DFT results

HSE06 gives Rb2CaMgBi2 (space group P-4m2) a bulk elastic modulus of 18 GPa. HSE06+D3(BJ) gives ZrTe3 (zirconium tritelluride) (space group Cmcm) (at 4.5 gigapascals) a near-Fermi-level density of states (DOS, window half-width ≈ 0.2 eV) of 0.203 states/eV per atom. rMS-RPBEl predicts that FeCo2PtN (space group P4/mmm) (at 12 gigapascals) has a magnetic moment per atom of 1.2 μ_B/atom. r2SCAN predicts that TiTaNbMo6 (space group P312) (-0.75% biaxial strain in the (0001) plane) has a perpendicular strain ε⊥ along the (0001) normal of 0.934 %. MACE-MPA-0 (machine-learned potential) gives CoNiSn (space group P-62m) a G_Hill of 37.86 GPa, an E_VRH of 104.2 GPa, an elastic modulus C11 of 203.5 GPa, an elastic modulus C12 of 145.2 GPa, an elastic modulus C13 of 102.6 GPa and an elastic modulus C33 of 171.6 GPa. HSE06 predicts that YRh2Al2 (space group I4/mmm) has a formation energy from the elements of -1.0 eV/atom. WC gives BiCrF6 (space group R-3) (remark: doubtful: it relaxed to a cell whose proportions differ from the given one's by over 8%) a max. atomic spin moment ms of 2.728 μB. PBEsol predicts that NdRu2AsP (space group I4mm) (cell parameters taken from LaRu2AsP) has a mean nearest-neighbor separation of 2.516 angstrom and an average Nd-site bond length (22 nearest neighbors) of 3.481 angstrom. HISS predicts that pyrochlore lanthanum zirconate ((001) plane strained biaxially by +2%) has an effective mass of electrons of 0.79 mₑ. PET-OMat-S (machine-learned potential) gives TlPbIBr2 (space group Cmc21) (remark: without LO-TO splitting) a highest-frequency Γ mode without LO–TO splitting of 125 cm⁻¹. WC predicts that CsK2AsO4 (space group I-42m) (remark: doubtful: it includes the strain energy of another functional's geometry) has a formation energy from the elements of -1.7 eV/atom. SevenNet-0 (machine-learned potential) predicts that Ba2I3Br (space group P-3m1) has a softest optical mode frequency at q = 0 (negative if unstable) of 16.32 cm⁻¹.